First-principles data

- monoclinic AsLi [P21/c]: LDA calculated band gap 0.24 eV
- InZr3, slab model of the (0001) surface, roughly 10 Å in thickness, outermost In sites occupied by Al: LDA calculated band gap 0.00 eV
- Pt7AlGe2 [I4/mmm], (100) surface, 6.0 Å film: r2SCAN+D3(BJ)-ATM calculated band gap 0.00 eV
- cubic Ag3Pd5Sn4Zr4 [P-43m]: optB88-vdW calculated band gap 0.00 eV
- tetragonal AgAsO4Zn(1 0 0) [I-4], 7.5 Å thick film: HSE06 calculated band gap 2.79 eV
- orthorhombic Al2W [Fmmm]: LDA calculated band gap 0.00 eV
- monoclinic NbPdTe2 [P21/c], isolated sheet, 2-layer-thick film: HISS calculated band gap 0.00 eV
- orthorhombic GePbSi4Sn6 [C222]: HSE06 (remark: doubtful) calculated band gap 0.27 eV
- monoclinic Li2MgS2Se2Si [C2]: r2SCAN calculated band gap 3.27 eV
- Pd3Au3Ag3In5Sn [R3]: HSE06 calculated band gap 0.00 eV
- LaRuSi2 [P21/m]: vdW-DF2 calculated band gap 0.00 eV
- orthorhombic BiCu4In3 [Pmm2]: HSE06 calculated band gap 0.00 eV
- monoclinic MnNiSSe3 [Cm]: GAM calculated band gap 0.00 eV
- cubic NiRh2Sn [Fm-3m]: HSE06 calculated band gap 0.00 eV
- rhombohedral BPd6Y2(0001) [R-3m], 4.6 Å thick film: HSE06 calculated band gap 0.00 eV
- Li12Ta3BiO16 [R3m]: TASK calculated band gap 3.62 eV